PET-OMAD-S (machine-learned potential) run on Zn2Cd4Se3S3 (Pc, No. 7), 2 + 2 superlattice finished: shear modulus (Hill average) = 19.16 GPa, Young's modulus (Hill average) = 51.80 GPa
PET-OMAD-S (machine-learned potential) run on AlCuAg2 (P4/mmm, No. 123) finished: shear modulus (Hill average) = 35.75 GPa, Young's modulus (Hill average) = 97.50 GPa, elastic constant C11 = 144.6 GPa, elastic constant C12 = 109.2 GPa, elastic constant C13 = 107.6 GPa, elastic constant C33 = 136.7 GPa
DFT-PBE run on ordered Rb0.5K0.5Cl (P4/mmm, No. 123), 2 + 2 superlattice finished: shear modulus (Hill average) = 8.08 GPa, Young's modulus (Hill average) = 21.11 GPa, Poisson's ratio (Hill average) = 0.307, longitudinal speed of sound in a polycrystal = 3.264 km/s, transverse speed of sound in a polycrystal = 1.724 km/s, elastic Debye temperature = 185.0 K; vs expt.: Rb0.5K0.5Cl (alloy, rock salt, Fm-3m): shear modulus = 8.34 GPa (300 K, Hill average from single-crystal constants, resonance), Poisson's ratio = 0.288 (300 K, Hill average from single-crystal constants, resonance), longitudinal speed of sound = 3.393 km/s (300 K, Hill average from single-crystal constants, resonance), transverse speed of sound = 1.851 km/s (300 K, Hill average from single-crystal constants, resonance), Debye temperature = 191 K (300 K, from elastic constants, Hill average from single-crystal constants, resonance)
CHGNet 0.3.0 (machine-learned potential) run on ordered VTa0.5Nb0.5O4 (P-4m2, No. 115), 1 + 1 superlattice finished: shear modulus (Hill average) = 18.67 GPa, Young's modulus (Hill average) = 53.50 GPa, Poisson's ratio (Hill average) = 0.433